Simulation summary

* amorphous oxide with a metal composition of In:Ga:Zn = 2:1:2, Zn atom (neighbours O at 1.92, 1.94, 2.01 and 2.04 Å; H at 1.75 Å; nearest metal Ga at 2.91 Å; 1.75 Å from the defect) at interstitial H (charge 0; as H on metal; nearest metals Zn at 1.7 Å, Zn at 1.8 Å, In at 2.9 Å, In at 3.3 Å and In at 3.5 Å): LAK on r²SCAN geometries (remark: a learned potential made the glass; the structure isn't a minimum in HSE06; this form is never the stable one in HSE06) site-projected s spin magnetisation (PAW sphere) -0.013 electrons, atomic p spin population (PAW sphere) -0.004 electrons, on-site d spin population (PAW sphere) 0.101 electrons